Relaxed structures from a DFT study of the reaction O-SiH(NMe2)2* + MeOH → O-SiH(NMe2)(OMe)* + HNMe2 (co-reactant's ligand exchange; following O-H* + SiH(NMe2)3 → O-SiH(NMe2)2* + HNMe2; the grafted Si is bonded to one O of the surface) on α-cristobalite SiO2(101) with 4.9 single silanols per nm²

They can include metastable forms, forms that only their symmetry keeps from distorting, and reference structures, such as a clean host or a free molecule. Many lattices were held, and may come from another functional. Learned potentials proposed many of the starting structures, and made any amorphous part.

A slab (5 C, 32 H, 2 N, 65 O and 33 Si atoms), relaxed in r2SCAN+rVV10 with the first 40 atoms held:
137
Lattice="12.8567 0 0 -2.0524 12.6918 0 0 0 25" pbc="T T F"
H 7.08 2.814 6
H 3.353 5.987 6
H -0.375 9.16 6
H 8.755 12.333 6
H 1.73 0.184 6.474
H 10.859 3.357 6.474
H 7.132 6.53 6.474
H 3.405 9.703 6.474
O 5.86 1.102 7.332
O 2.133 4.275 7.332
O 11.262 7.448 7.332
O 7.535 10.621 7.332
Si 6.589 2.542 7.355
Si 2.862 5.715 7.355
Si -0.866 8.888 7.355
Si 8.264 12.061 7.355
Si 2.254 0.294 7.843
O 9.266 0.518 7.774
Si 11.383 3.467 7.843
O 5.539 3.691 7.774
Si 7.656 6.64 7.843
O 1.812 6.864 7.774
Si 3.929 9.813 7.843
O 10.942 10.037 7.774
O 0 2.816 7.898
O 9.129 5.989 7.898
O 5.402 9.162 7.898
O 1.675 12.335 7.898
Si 5.232 0.017 8.345
O 2.383 1.84 8.29
Si 1.505 3.19 8.345
O 11.512 5.013 8.29
Si 10.634 6.363 8.345
O 7.785 8.186 8.29
Si 6.907 9.536 8.345
O 4.058 11.358 8.29
O 7.806 2.577 8.414
O 4.078 5.75 8.414
O 0.351 8.923 8.414
O 9.48 12.096 8.414
Si 5.379 4.892 8.849
Si 10.775 11.237 8.849
Si 9.109 1.721 8.851
O 10.409 2.678 8.866
O 6.68 5.85 8.865
Si 1.651 8.064 8.858
O 2.953 9.023 8.865
O -0.773 12.187 8.869
O 5.244 0.636 9.832
O 1.549 3.828 9.828
O 10.678 7.019 9.816
O 6.893 10.185 9.828
O 5.207 4.288 10.338
O 10.513 10.66 10.333
O 8.939 1.153 10.355
O 1.474 7.488 10.359
O 0.146 2.126 11.237
O 9.221 5.344 11.2
Si 4.614 0.428 11.298
Si 0.895 3.562 11.274
Si 10.007 6.76 11.252
O 5.468 8.555 11.302
Si 6.269 9.96 11.3
O 1.807 11.695 11.378
O 3.597 1.642 11.613
O -0.147 4.75 11.611
O 8.982 7.955 11.594
O 5.277 11.177 11.693
Si 11.07 10.822 11.843
Si 9.456 1.382 11.874
Si 5.705 4.531 11.859
Si 1.953 7.686 11.898
O -0.319 10.168 11.925
O 10.918 0.751 12.116
O 7.175 3.913 12.119
O 3.424 7.069 12.139
O 9.581 2.95 12.242
O 5.826 6.103 12.184
O -1.633 12.38 12.25
Si 8.719 4.311 12.348
O 2.052 9.246 12.299
O 5.81 0.521 12.384
Si 12.474 1.082 12.367
O 2.043 3.595 12.418
O 11.165 6.757 12.382
Si 4.97 7.459 12.396
O 7.47 9.97 12.383
Si 1.167 10.597 12.394
Si -0.373 5.89 12.742
Si 8.765 9.075 12.747
Si 3.39 2.766 12.764
O 4.658 3.769 12.83
O 0.902 6.877 12.834
O 10.058 10.043 12.84
Si 5.072 12.35 12.785
O 8.408 0.638 12.852
O -0.152 1.754 13.837
O 8.941 5.006 13.81
O 5.172 8.023 13.898
O 1.057 11.164 13.897
H 9.855 4.987 14.134
H 0.753 1.697 14.176
O 3.111 2.069 14.206
O -0.737 5.179 14.166
H 6.077 8.206 14.188
O 8.41 8.345 14.159
H -0.351 4.311 14.331
H 8.705 7.434 14.271
O 4.794 11.736 14.252
H 1.78 11.622 14.373
H 3.749 1.406 14.518
H 7.66 2.657 14.807
H 5.922 2.336 14.895
H 3.171 9.423 14.966
H 2.441 7.84 15.292
C 6.84 2.383 15.485
O 2.681 12.652 15.464
H 1 9.802 15.741
Si 4.31 12.359 15.686
C 2.752 8.794 15.752
N 7.101 1.117 16.153
H 9.213 1.301 16.242
H 6.73 3.192 16.218
H 2.891 0.261 16.33
N 1.672 9.491 16.436
H 3.555 8.571 16.461
C 3.923 0.126 16.655
H 4.535 11.345 16.725
C 8.348 1.118 16.896
H 0.636 7.691 16.984
H 4.254 1.01 17.208
H 1.936 11.915 17.266
H 8.496 0.158 17.397
C 1.008 8.64 17.41
H 8.333 1.901 17.665
H 0.163 9.17 17.857
H 1.71 8.388 18.211

A slab (5 C, 32 H, 2 N, 65 O and 33 Si atoms), relaxed in r2SCAN+rVV10 with the first 40 atoms held:
137
Lattice="12.8567 0 0 -2.0524 12.6918 0 0 0 25" pbc="T T F"
H 7.08 2.814 6
H 3.353 5.987 6
H -0.375 9.16 6
H 8.755 12.333 6
H 1.73 0.184 6.474
H 10.859 3.357 6.474
H 7.132 6.53 6.474
H 3.405 9.703 6.474
O 5.86 1.102 7.332
O 2.133 4.275 7.332
O 11.262 7.448 7.332
O 7.535 10.621 7.332
Si 6.589 2.542 7.355
Si 2.862 5.715 7.355
Si -0.866 8.888 7.355
Si 8.264 12.061 7.355
Si 2.254 0.295 7.843
O 9.267 0.518 7.774
Si 11.383 3.467 7.843
O 5.539 3.691 7.774
Si 7.656 6.64 7.843
O 1.812 6.864 7.774
Si 3.929 9.813 7.843
O 10.941 10.037 7.774
O 0 2.816 7.898
O 9.129 5.989 7.898
O 5.402 9.162 7.898
O 1.675 12.335 7.898
Si 5.232 0.017 8.345
O 2.383 1.84 8.29
Si 1.505 3.19 8.345
O 11.512 5.013 8.29
Si 10.634 6.363 8.345
O 7.785 8.186 8.29
Si 6.907 9.536 8.345
O 4.058 11.358 8.29
O 7.806 2.577 8.414
O 4.078 5.75 8.414
O 0.351 8.923 8.414
O 9.481 12.096 8.414
Si 9.109 1.722 8.845
Si 5.38 4.892 8.849
Si 10.775 11.238 8.849
O 10.408 2.679 8.864
O 6.68 5.85 8.864
Si 1.65 8.066 8.86
O 2.956 9.019 8.866
O -0.773 12.187 8.868
O 5.271 0.633 9.835
O 1.54 3.807 9.837
O 10.665 7.016 9.818
O 6.91 10.159 9.835
O 8.937 1.146 10.343
O 5.201 4.293 10.338
O 10.511 10.674 10.338
O 1.449 7.519 10.368
O 0.083 2.123 11.237
O 9.177 5.359 11.204
Si 4.599 0.395 11.278
Si 0.877 3.537 11.28
Si 9.983 6.763 11.25
O 5.455 8.553 11.325
Si 6.259 9.957 11.297
O 1.748 11.677 11.271
O 3.583 1.616 11.576
O -0.142 4.747 11.614
O 8.968 7.968 11.593
O 5.278 11.196 11.623
Si 9.416 1.39 11.867
Si 5.671 4.528 11.869
Si 1.916 7.703 11.913
Si 11.049 10.835 11.854
O -0.341 10.185 11.959
O 10.867 0.739 12.148
O 7.145 3.917 12.14
O 3.387 7.081 12.126
O 9.561 2.961 12.22
O 5.779 6.097 12.214
Si 8.691 4.315 12.35
O -1.663 12.393 12.279
O 5.739 0.413 12.426
Si 12.423 1.088 12.378
O 2.01 3.51 12.435
O 11.14 6.744 12.38
Si 4.928 7.461 12.41
O 2.009 9.257 12.352
O 7.442 9.971 12.406
Si 1.161 10.629 12.368
Si -0.395 5.882 12.743
O 8.332 0.679 12.822
Si 3.382 2.704 12.767
O 4.619 3.749 12.82
O 0.869 6.882 12.84
Si 8.744 9.078 12.752
O 10.029 10.058 12.844
Si 5.054 12.312 12.777
O -0.216 1.768 13.848
O 8.924 4.995 13.818
O 1.235 11.284 13.85
O 5.087 8.021 13.92
H 1.104 12.237 13.945
H 9.842 4.98 14.132
H 0.68 1.716 14.208
O 3.181 1.934 14.176
O -0.77 5.162 14.159
H 5.975 8.233 14.231
O 8.415 8.343 14.167
O 4.922 11.622 14.216
H -0.39 4.29 14.318
H 8.693 7.423 14.26
H 6.774 2.917 14.733
H 8.829 11.838 14.718
H 3.961 1.911 14.808
H 9.88 1.408 14.976
H 5.512 3.949 15.432
C 6.123 3.062 15.603
H 8.19 10.514 15.714
H 2.835 11.403 15.682
Si 5.615 11.557 15.703
C 8.363 11.592 15.684
O 5.241 1.955 15.79
C 9.359 1.065 15.881
H 8.399 1.583 15.931
N 7.118 12.32 15.873
H 5.781 1.149 16.004
H 5.816 10.125 16.009
H 6.737 3.224 16.496
H 9.08 11.845 16.476
H 9.962 1.374 16.746
C 3.107 11.684 16.7
N 4.431 12.328 16.722
H 2.35 12.381 17.08
H 3.084 10.784 17.33
C 6.863 -0.001 18.089
H 7.856 0.45 18.102
H 6.143 0.723 18.487
H 4.817 11.821 18.761

A slab (5 C, 32 H, 2 N, 65 O and 33 Si atoms), relaxed in r2SCAN+rVV10 with the first 40 atoms held:
137
Lattice="12.8567 0 0 -2.0524 12.6918 0 0 0 25" pbc="T T F"
H 7.08 2.814 6
H 3.353 5.987 6
H -0.375 9.16 6
H 8.755 12.333 6
H 1.73 0.184 6.474
H 10.859 3.357 6.474
H 7.132 6.53 6.474
H 3.405 9.703 6.474
O 5.86 1.102 7.332
O 2.133 4.275 7.332
O 11.262 7.448 7.332
O 7.535 10.621 7.332
Si 6.589 2.542 7.355
Si 2.862 5.715 7.355
Si -0.866 8.888 7.355
Si 8.264 12.061 7.355
Si 2.254 0.295 7.843
O 9.267 0.518 7.774
Si 11.383 3.467 7.843
O 5.539 3.691 7.774
Si 7.656 6.64 7.843
O 1.812 6.864 7.774
Si 3.929 9.813 7.843
O 10.941 10.037 7.774
O 0 2.816 7.898
O 9.129 5.989 7.898
O 5.402 9.162 7.898
O 1.675 12.335 7.898
Si 5.232 0.017 8.345
O 2.383 1.84 8.29
Si 1.505 3.19 8.345
O 11.512 5.013 8.29
Si 10.634 6.363 8.345
O 7.785 8.186 8.29
Si 6.907 9.536 8.345
O 4.058 11.358 8.29
O 7.806 2.577 8.414
O 4.078 5.75 8.414
O 0.351 8.923 8.414
O 9.481 12.096 8.414
Si 9.109 1.723 8.847
Si 10.777 11.239 8.847
O 10.409 2.679 8.864
Si 5.377 4.889 8.852
O 6.678 5.848 8.865
Si 1.648 8.066 8.859
O 2.956 9.017 8.866
O -0.771 12.188 8.867
O 5.277 0.645 9.827
O 1.545 3.833 9.822
O 10.684 7.012 9.815
O 6.894 10.126 9.857
O 5.19 4.276 10.335
O 10.519 10.681 10.337
O 8.947 1.153 10.35
O 1.43 7.531 10.368
O 0.113 2.129 11.209
O 9.172 5.366 11.191
Si 9.994 6.762 11.243
Si 4.62 0.394 11.273
Si 0.884 3.555 11.262
Si 6.297 9.931 11.348
O 1.812 11.651 11.265
O 5.459 8.553 11.433
O 3.573 1.583 11.584
O -0.148 4.748 11.605
O 8.993 7.984 11.56
O 5.328 11.179 11.705
Si 11.076 10.851 11.845
Si 9.45 1.407 11.868
Si 5.668 4.495 11.867
Si 1.921 7.685 11.908
O -0.312 10.198 11.932
O 10.903 0.759 12.136
O 7.15 3.889 12.11
O 3.385 7.039 12.072
O 9.582 2.98 12.216
O 5.766 6.058 12.221
Si 8.686 4.32 12.333
O -1.623 12.408 12.266
O 5.78 0.445 12.401
Si 12.461 1.104 12.364
O 2.032 3.543 12.399
O 11.143 6.735 12.38
O 2.028 9.238 12.375
O 7.489 9.93 12.445
Si 1.19 10.618 12.355
Si 4.913 7.415 12.458
Si -0.394 5.875 12.745
O 8.38 0.694 12.841
Si 3.364 2.692 12.757
O 4.639 3.691 12.827
O 0.872 6.875 12.843
Si 8.818 9.057 12.764
O 10.068 10.083 12.845
Si 5.089 12.352 12.793
O -0.159 1.799 13.822
O 8.879 5.015 13.8
O 1.259 11.305 13.83
H 1.004 12.236 13.899
O 5.029 7.814 14.003
H 9.791 5.034 14.13
H 8.558 7.319 14.138
H 0.748 1.768 14.162
O 3.07 1.933 14.155
O -0.755 5.146 14.158
O 8.683 8.276 14.177
H -0.414 4.252 14.286
O 4.932 11.777 14.284
H 6.569 2.135 14.446
H 5.433 8.596 14.442
H 3.827 1.817 14.813
H 3.251 9.896 14.913
H 7.19 11.077 15.244
C 6.196 2.39 15.443
H 5.903 3.441 15.445
Si 4.318 10.774 15.405
O 5.04 1.621 15.791
H 5.304 0.673 15.923
H 7.74 9.538 15.915
N 5.654 9.783 15.874
C 7.002 10.335 16.022
H 6.993 2.241 16.177
H 1.687 10.992 16.429
H 4.352 8.367 16.733
N 3.632 11.754 16.663
H 6.06 7.925 16.778
C 5.361 8.762 16.88
H 7.143 10.81 17.004
C 2.321 11.412 17.212
H 5.49 12.58 17.218
H 1.835 12.316 17.601
C 4.538 12.297 17.674
H 5.442 9.155 17.905
H 2.393 10.687 18.036
H 6.154 0.504 18.127
H 4.741 11.576 18.479

A slab (5 C, 32 H, 2 N, 65 O and 33 Si atoms), relaxed in r2SCAN+rVV10 with the first 40 atoms held:
137
Lattice="12.8567 0 0 -2.0524 12.6918 0 0 0 25" pbc="T T F"
H 7.08 2.814 6
H 3.353 5.987 6
H -0.375 9.16 6
H 8.755 12.333 6
H 1.73 0.184 6.474
H 10.859 3.357 6.474
H 7.132 6.53 6.474
H 3.405 9.703 6.474
O 5.86 1.102 7.332
O 2.133 4.275 7.332
O 11.262 7.448 7.332
O 7.535 10.621 7.332
Si 6.589 2.542 7.355
Si 2.862 5.715 7.355
Si -0.866 8.888 7.355
Si 8.264 12.061 7.355
Si 2.254 0.295 7.843
O 9.267 0.518 7.774
Si 11.383 3.467 7.843
O 5.539 3.691 7.774
Si 7.656 6.64 7.843
O 1.812 6.864 7.774
Si 3.929 9.813 7.843
O 10.941 10.037 7.774
O 0 2.816 7.898
O 9.129 5.989 7.898
O 5.402 9.162 7.898
O 1.675 12.335 7.898
Si 5.232 0.017 8.345
O 2.383 1.84 8.29
Si 1.505 3.19 8.345
O 11.512 5.013 8.29
Si 10.634 6.363 8.345
O 7.785 8.186 8.29
Si 6.907 9.536 8.345
O 4.058 11.358 8.29
O 7.806 2.577 8.414
O 4.078 5.75 8.414
O 0.351 8.923 8.414
O 9.481 12.096 8.414
Si 9.107 1.723 8.845
Si 5.375 4.892 8.848
Si 10.777 11.239 8.844
O 10.408 2.678 8.865
O 6.681 5.844 8.867
Si 1.651 8.066 8.855
O 2.957 9.019 8.865
O -0.772 12.188 8.868
O 5.294 0.64 9.83
O 1.529 3.812 9.838
O 10.673 6.984 9.833
O 6.935 10.136 9.849
O 8.924 1.147 10.34
O 5.149 4.309 10.335
O 10.529 10.662 10.33
O 1.448 7.514 10.358
O 0.1 2.127 11.249
O 1.799 11.645 11.232
Si 4.636 0.369 11.273
Si 0.895 3.54 11.297
O 9.198 5.335 11.26
Si 10.029 6.725 11.284
O 5.527 8.467 11.319
Si 6.301 9.886 11.311
O 3.607 1.569 11.592
O 9.021 7.943 11.626
O -0.115 4.744 11.671
O 5.303 11.102 11.662
Si -1.749 10.841 11.828
Si 9.435 1.347 11.86
Si 5.674 4.473 11.855
Si 1.959 7.69 11.887
O -0.29 10.173 11.927
O 7.148 3.824 11.998
O 3.421 7.026 12.048
O 10.892 0.686 12.076
O -1.609 12.397 12.242
O 9.562 2.908 12.268
Si 8.668 4.249 12.342
O 5.811 6.028 12.28
O 2.081 9.244 12.322
Si 1.216 10.606 12.337
O 5.784 0.364 12.414
Si 12.434 1.069 12.362
O 2.051 3.484 12.426
O 11.181 6.705 12.413
Si 4.949 7.398 12.399
O 7.467 9.872 12.446
O 8.381 0.596 12.819
Si 3.401 2.66 12.777
O 4.657 3.685 12.831
Si -0.324 5.89 12.804
O 0.922 6.911 12.844
Si 8.832 9.071 12.767
O 10.095 10.075 12.837
Si 5.086 12.252 12.783
O 1.287 11.265 13.818
O 12.551 1.695 13.856
O 8.846 4.829 13.855
O 5.013 7.985 13.907
H 1.093 12.207 13.92
H 8.522 5.72 14.032
H 0.576 1.903 14.191
O 3.183 1.89 14.181
H 5.82 8.397 14.23
O 8.625 8.351 14.221
O 4.944 11.588 14.237
O -0.461 5.268 14.291
H 11.676 4.644 14.432
H 8.738 12.104 14.593
H 3.939 1.881 14.838
H 9.393 8.331 14.798
H 6.686 3.036 14.901
H 9.657 1.613 14.992
H 5.329 3.955 15.579
H 8.247 10.721 15.595
C 8.36 11.808 15.582
C 5.994 3.107 15.748
H 2.853 11.37 15.666
Si 5.636 11.6 15.723
C 9.246 1.207 15.926
O 5.181 1.941 15.869
N 7.092 12.451 15.885
H 5.93 10.182 16.042
H 5.757 1.154 16.055
H 8.265 1.658 16.085
H 9.119 12.085 16.326
H 9.907 1.524 16.744
H 6.562 3.283 16.668
C 3.111 11.636 16.692
N 4.419 12.311 16.738
H 2.336 12.308 17.079
H 3.106 10.724 17.304
H 7.809 0.447 18.144
C 4.776 12.663 18.112
H 6.086 0.671 18.514
H 4.797 11.783 18.771

A slab (5 C, 32 H, 2 N, 65 O and 33 Si atoms), relaxed in r2SCAN+rVV10 with the first 40 atoms held:
137
Lattice="12.8567 0 0 -2.0524 12.6918 0 0 0 25" pbc="T T F"
H 7.08 2.814 6
H 3.353 5.987 6
H -0.375 9.16 6
H 8.755 12.333 6
H 1.73 0.184 6.474
H 10.859 3.357 6.474
H 7.132 6.53 6.474
H 3.405 9.703 6.474
O 5.86 1.102 7.332
O 2.133 4.275 7.332
O 11.262 7.448 7.332
O 7.535 10.621 7.332
Si 6.589 2.542 7.355
Si 2.862 5.715 7.355
Si -0.866 8.888 7.355
Si 8.264 12.061 7.355
Si 2.254 0.294 7.843
O 9.266 0.518 7.774
Si 11.383 3.467 7.843
O 5.539 3.691 7.774
Si 7.656 6.64 7.843
O 1.812 6.864 7.774
Si 3.929 9.813 7.843
O 10.942 10.037 7.774
O 0 2.816 7.898
O 9.129 5.989 7.898
O 5.402 9.162 7.898
O 1.675 12.335 7.898
Si 5.232 0.017 8.345
O 2.383 1.84 8.29
Si 1.505 3.19 8.345
O 11.512 5.013 8.29
Si 10.634 6.363 8.345
O 7.785 8.186 8.29
Si 6.907 9.536 8.345
O 4.058 11.358 8.29
O 7.806 2.577 8.414
O 4.078 5.75 8.414
O 0.351 8.923 8.414
O 9.48 12.096 8.414
Si 9.104 1.721 8.846
Si 5.381 4.891 8.848
Si 10.776 11.238 8.848
O 10.41 2.672 8.867
O 6.679 5.852 8.865
Si 1.652 8.066 8.86
O 2.956 9.021 8.866
O -0.773 12.188 8.871
O 5.215 0.635 9.842
O 1.566 3.822 9.828
O 10.68 7.01 9.822
O 6.938 10.172 9.827
O 8.883 1.149 10.337
O 5.216 4.279 10.331
O 10.527 10.656 10.334
O 1.47 7.516 10.372
O 0.133 2.122 11.209
O 9.248 5.314 11.213
Si 4.613 0.39 11.321
Si 0.916 3.54 11.274
Si 10.027 6.733 11.264
O 5.492 8.524 11.266
Si 6.292 9.929 11.282
O 1.801 11.651 11.343
O -0.121 4.737 11.604
O 9.001 7.925 11.623
O 5.295 11.147 11.627
O 3.594 1.578 11.722
Si 9.441 1.345 11.842
Si 11.069 10.825 11.847
Si 5.72 4.511 11.852
Si 1.956 7.683 11.912
O 10.904 0.688 11.98
O -0.319 10.178 11.972
O 7.192 3.892 12.11
O 3.435 7.071 12.122
O 9.593 2.905 12.238
O 5.844 6.085 12.176
Si 12.432 1.077 12.319
O -1.642 12.381 12.267
O 5.824 0.429 12.394
O 2.057 3.555 12.419
Si 8.738 4.271 12.351
O 11.191 6.734 12.39
Si 4.987 7.439 12.365
O 2.046 9.232 12.371
O 7.469 9.932 12.392
Si 1.179 10.599 12.412
Si -0.35 5.859 12.747
O 8.42 0.59 12.837
Si 3.412 2.757 12.831
O 4.675 3.766 12.823
O 0.921 6.855 12.847
Si 8.775 9.057 12.759
O 10.055 10.047 12.846
Si 5.102 12.28 12.762
O -0.248 1.76 13.782
O 8.962 4.955 13.818
O 5.19 8.024 13.866
O 1.14 11.259 13.89
H 9.876 4.93 14.139
O -0.705 5.125 14.161
H 6.098 8.188 14.157
O 8.437 8.349 14.187
O 4.907 11.571 14.19
H 0.397 1.262 14.338
O 3.333 2.212 14.346
H -0.351 4.234 14.281
H 8.737 7.439 14.302
H 6.144 1.537 14.556
H 1.921 11.205 14.573
H -0.042 12.273 14.63
H 2.613 1.65 14.663
H 3.516 9.131 14.994
O 1.464 0.208 15.164
H 10.657 11.567 15.215
C 6.377 1.759 15.598
H 7.254 2.421 15.62
H 1.849 9.122 15.598
C 2.864 9.485 15.793
N 2.863 10.96 15.839
Si 4.485 11.657 15.753
C -1.564 12.147 15.893
H 5.518 2.308 16.003
H 12.727 0.165 16.442
N 6.635 0.544 16.355
H 5.37 10.786 16.56
H -1.084 11.47 16.606
H 3.21 9.052 16.742
H 1.036 11.018 16.867
H 1.96 12.532 16.919
C 2.041 11.444 16.954
C 6.868 0.788 17.764
H 7.707 1.484 17.906
H 2.443 11.144 17.933
H 5.985 1.228 18.252
H 5.063 12.55 18.284

A slab (4 C, 28 H, 2 N, 64 O and 33 Si atoms), relaxed in r2SCAN+rVV10 with the first 40 atoms held:
131
Lattice="12.8567 0 0 -2.0524 12.6918 0 0 0 25" pbc="T T F"
H 7.08 2.814 6
H 3.353 5.987 6
H -0.375 9.16 6
H 8.755 12.333 6
H 1.73 0.184 6.474
H 10.859 3.357 6.474
H 7.132 6.53 6.474
H 3.405 9.703 6.474
O 5.86 1.102 7.332
O 2.133 4.275 7.332
O 11.262 7.448 7.332
O 7.535 10.621 7.332
Si 6.589 2.542 7.355
Si 2.862 5.715 7.355
Si -0.866 8.888 7.355
Si 8.264 12.061 7.355
Si 2.254 0.294 7.843
O 9.266 0.518 7.774
Si 11.383 3.467 7.843
O 5.539 3.691 7.774
Si 7.656 6.64 7.843
O 1.812 6.864 7.774
Si 3.929 9.813 7.843
O 10.942 10.037 7.774
O 0 2.816 7.898
O 9.129 5.989 7.898
O 5.402 9.162 7.898
O 1.675 12.335 7.898
Si 5.232 0.017 8.345
O 2.383 1.84 8.29
Si 1.505 3.19 8.345
O 11.512 5.013 8.29
Si 10.634 6.363 8.345
O 7.785 8.186 8.29
Si 6.907 9.536 8.345
O 4.058 11.358 8.29
O 7.806 2.577 8.414
O 4.078 5.75 8.414
O 0.351 8.923 8.414
O 9.48 12.096 8.414
Si 9.107 1.721 8.845
Si 10.773 11.238 8.847
O 10.41 2.675 8.866
Si 5.379 4.892 8.851
O 6.68 5.85 8.866
Si 1.65 8.065 8.858
O 2.955 9.02 8.867
O -0.772 12.185 8.871
O 5.294 0.653 9.818
O 10.687 7.024 9.812
O 6.867 10.176 9.838
O 1.566 3.78 9.855
O 8.925 1.135 10.337
O 5.203 4.296 10.342
O 10.486 10.669 10.329
O 1.458 7.498 10.36
O 9.266 5.292 11.155
Si 10.033 6.717 11.247
O 1.826 11.636 11.224
Si 4.641 0.372 11.258
O 0.159 2.069 11.262
Si 0.946 3.486 11.315
O 5.536 8.49 11.331
Si 6.295 9.919 11.329
O 3.599 1.561 11.582
O 8.994 7.887 11.627
O -0.074 4.685 11.676
O -0.299 10.143 11.825
Si 11.082 10.785 11.826
O 5.278 11.086 11.805
Si 9.452 1.341 11.85
Si 5.718 4.491 11.865
Si 1.956 7.673 11.896
O 10.909 0.682 12.065
O 7.203 3.887 12.079
O 3.431 7.051 12.087
O 9.605 2.908 12.226
Si 8.748 4.276 12.311
O 5.812 6.048 12.26
O 2.048 9.227 12.328
Si 1.186 10.587 12.289
O -1.621 12.331 12.293
O 5.797 0.434 12.38
Si 12.453 1.022 12.367
O 11.2 6.699 12.364
Si 4.968 7.42 12.414
O 7.528 9.945 12.375
O 2.081 3.448 12.48
O 8.402 0.606 12.823
Si 3.458 2.642 12.784
O 4.707 3.669 12.825
Si -0.338 5.854 12.764
O 0.926 6.855 12.843
Si 8.8 9.03 12.761
O 10.111 9.978 12.835
Si 5.067 12.31 12.844
O 8.964 5.002 13.76
O 1.178 11.248 13.768
O -0.251 1.685 13.853
O 5.087 8.002 13.919
H 1.013 12.195 13.852
H 9.873 4.982 14.098
O 3.309 1.852 14.199
O -0.726 5.185 14.202
O 8.45 8.333 14.189
H 0.6 1.553 14.286
H 8.703 7.407 14.289
H 5.968 8.213 14.251
H -0.318 4.337 14.41
O 4.817 11.837 14.363
H 4.12 1.527 14.666
H 8.865 2.497 14.683
H 7.113 2.592 14.865
C 8.047 2.406 15.405
H 10.096 0.682 15.61
H 2.331 11.441 15.77
Si 4.791 12.618 15.816
N 5.263 0.664 16.028
N 8.057 1.092 16.019
H 8.175 3.202 16.153
H 3.258 0.016 16.271
C 2.224 12.323 16.401
C 9.387 0.694 16.451
H 5.853 2.582 16.716
H 5.01 11.557 16.821
H 7.312 12.387 16.893
C 5.176 1.774 16.989
H 4.154 2.169 16.987
H 9.773 1.39 17.207
H 2.337 12.025 17.453
H 5.411 1.456 18.016

A slab (4 C, 28 H, 2 N, 64 O and 33 Si atoms), relaxed in r2SCAN+rVV10 with the first 40 atoms held:
131
Lattice="12.8567 0 0 -2.0524 12.6918 0 0 0 25" pbc="T T F"
H 7.08 2.814 6
H 3.353 5.987 6
H -0.375 9.16 6
H 8.755 12.333 6
H 1.73 0.184 6.474
H 10.859 3.357 6.474
H 7.132 6.53 6.474
H 3.405 9.703 6.474
O 5.86 1.102 7.332
O 2.133 4.275 7.332
O 11.262 7.448 7.332
O 7.535 10.621 7.332
Si 6.589 2.542 7.355
Si 2.862 5.715 7.355
Si -0.866 8.888 7.355
Si 8.264 12.061 7.355
Si 2.254 0.294 7.843
O 9.266 0.518 7.774
Si 11.383 3.467 7.843
O 5.539 3.691 7.774
Si 7.656 6.64 7.843
O 1.812 6.864 7.774
Si 3.929 9.813 7.843
O 10.942 10.037 7.774
O 0 2.816 7.898
O 9.129 5.989 7.898
O 5.402 9.162 7.898
O 1.675 12.335 7.898
Si 5.232 0.017 8.345
O 2.383 1.84 8.29
Si 1.505 3.19 8.345
O 11.512 5.013 8.29
Si 10.634 6.363 8.345
O 7.785 8.186 8.29
Si 6.907 9.536 8.345
O 4.058 11.358 8.29
O 7.806 2.577 8.414
O 4.078 5.75 8.414
O 0.351 8.923 8.414
O 9.48 12.096 8.414
Si 9.107 1.721 8.849
O 10.409 2.678 8.866
Si 5.377 4.889 8.856
O 6.679 5.847 8.867
Si 1.652 8.069 8.862
O 2.959 9.018 8.865
Si 10.777 11.238 8.851
O -0.774 12.19 8.868
O 5.282 0.655 9.821
O 1.535 3.832 9.824
O 10.658 7.004 9.824
O 6.907 10.159 9.834
O 8.927 1.15 10.348
O 5.182 4.29 10.346
O 10.536 10.672 10.344
O 1.459 7.552 10.385
Si 4.591 0.376 11.246
O 0.069 2.164 11.225
O 9.158 5.361 11.222
O 1.771 11.643 11.188
Si 0.864 3.577 11.263
Si 9.97 6.764 11.258
O 5.481 8.515 11.316
Si 6.26 9.935 11.293
O 3.552 1.577 11.549
O -0.143 4.792 11.599
O 8.967 7.98 11.595
O 5.254 11.154 11.625
Si 9.401 1.387 11.877
Si 5.638 4.49 11.889
Si 1.908 7.747 11.935
Si 11.05 10.868 11.867
O -0.334 10.243 12.024
O 10.863 0.764 12.149
O 7.121 3.906 12.15
O 9.526 2.956 12.24
O 3.376 7.125 12.18
O 5.724 6.056 12.257
O -1.678 12.432 12.26
O 5.735 0.407 12.392
Si 12.415 1.127 12.371
O 2.022 3.567 12.395
Si 8.664 4.315 12.365
O 11.123 6.755 12.394
Si 4.934 7.454 12.423
O 2.01 9.296 12.395
O 7.44 9.977 12.398
Si 1.18 10.69 12.373
Si 3.331 2.669 12.725
Si -0.4 5.908 12.747
O 8.33 0.635 12.822
O 4.605 3.667 12.833
Si 8.746 9.096 12.752
O 10.027 10.081 12.845
Si 5.04 12.29 12.756
O 0.849 6.928 12.853
O 1.264 11.537 13.748
O -0.197 1.822 13.829
O 8.894 5.001 13.83
O 5.153 8.048 13.917
H 3.152 0.906 14.066
O 3.009 1.869 14.11
H 9.81 4.981 14.146
H 0.716 1.781 14.152
O -0.747 5.167 14.159
H 6.065 8.222 14.19
O 8.399 8.365 14.166
O 4.863 11.588 14.19
H -0.408 4.271 14.277
H 8.712 7.46 14.283
H 1.949 11.357 14.492
H 5.952 1.534 14.553
H 3.407 9.199 15.043
H 1.706 9.281 15.536
C 6.207 1.784 15.585
H 7.019 2.524 15.559
C 2.723 9.595 15.796
N 2.798 11.066 15.831
Si 4.438 11.706 15.754
H 5.324 2.263 16.032
N 6.612 0.603 16.329
H 5.32 10.84 16.567
H 0.884 11.331 16.657
H 2.981 9.154 16.768
H 4.032 0.018 16.865
C 1.919 11.62 16.866
C 6.931 0.881 17.716
H 7.724 1.637 17.784
H 2.176 11.254 17.871
H 5.232 12.669 18.219
H 6.059 1.262 18.268
